First-principles data

Compound, Symmetry, System, Functional, Remark, Result
"aqueous Sn-O scission with H2O2 as the etching species (no O-O cleavage, Sn(OH)-OSnOH cluster for SnO)", -, "3 added explicit waters, c(etchant) = 1 mol/L, via initial addition of the new group to the metal", ωB97M-V/SMD//B3LYP-D4, "this method missed its lab check; in ωB97M-V/SMD it lies below a neighboring minimum, so is no barrier from that side; includes the metal's uptake of water; the metal may hold too few waters; forms with a further bridge, which can be much lower, were left out", "G_rel of the second TS (H transfer and Sn–O bond formation, 25 °C, zero at the isolated reactants) -71.2 kJ mol⁻¹"
niobium silicide NbSi2, #180, "Mo_Nb, Δμ_i ≤ 0 and vacancy E_f ≥ 0 as the only bounds on the rich limits, no limits from other compounds", PBEsol on r²SCAN geometries, not checked against measurements, "Mo impurity formation energy in the Nb-rich limit, referenced to bulk Mo 0.36 eV; Mo impurity formation energy in the Si-rich limit, referenced to bulk Mo -1.62 eV"
B3-type ZnO:Ge with cation-site occupancies of 4.17% Ge and 4.17% compensating vacancies, -, "zero external stress, random alloy modelled by one Zn44Ge2O48 SQS", r²SCAN+rVV10, -, Bader charge of Ge (average) 2.41 e; Bader charge of Zn (average) 1.28 e; Bader charge of O (average) -1.28 e
(110) face of alpha-PdCl2, -, "reaction Pd(NMe3)* + NMe3(g) → Pd(NMe3)2* at a top Pd atom (originally bonded to 4 Cl), periodic surface cell, 1.55 nm² in area", HSE06-D3(BJ)//r²SCAN+rVV10, not checked against measurements; a state may be metastable, reaction energy of the ligand's uptake -0.42 eV
"4H-SiC:V (P63mc, 1.56% of Si sites, [V] = 7.6×10²⁰ cm⁻³)", -, "neutral dopant in a periodic supercell, quasi-cubic site with 4 C neighbors, undoped r2SCAN lattice parameters, C_s site symmetry, without SOC", r²SCAN, "not checked against measurements; another form is close in energy, and other methods may prefer it", "E_V(doped) − E_V(undoped) with the host cores aligned -0.049 eV; retained spectral weight at the valence band maximum (VBM) 95 %; vanadium character of the valence band edge 1.0 %; spin splitting at the top of the valence band (E_minority − E_majority) 0.003 eV; conduction-band shift ΔE_c relative to the undoped crystal, aligned at the host cores -0.048 eV; Bloch character retained by the conduction band edge 62 %"
otherwise H-passivated (110) surface of Ge, -, "band of the Ge-H stretch of GeH bonded to three Ge (2 modes per cell) at the reacting site after the step B2H6(g) → BH3* + BH3(g) (at two bonded surface atoms (bare Ge and bare Ge)), computational cell 1.4 nm² in area", r²SCAN+rVV10, the product may have lower forms, intensity-weighted average harmonic wavenumber 2056 1/cm; anharmonic wavenumber ν̃_anh (Morse approximation) 1975 1/cm; ω_harm (D in place of H) 1464 1/cm
the reaction CFO* → CF* + O* on Ru(0001) precovered with 9.8 O per nm², -, 1.02 nm² cell, r²SCAN+rVV10//rev-vdW-DF2, not checked against measurements, "surface reaction energy ΔE, each adsorbate in its own cell 0.09 eV"
bare ZnO(10-10) in the wurtzite structure, -, "ordered monolayer of the alcohol C4H10O (R-OH → RO* + H*, R = butyl, H* on a surface anion), areal density 4.47 nm⁻², 3-molecule supercell", optB88-vdW on rev-vdW-DF2 geometries, "not checked against measurements; protons moved, so the layer isn't quite the equation's product", "average reaction energy per adsorbate (uncoated surface and gas as reference, negative = favourable) -1.81 eV"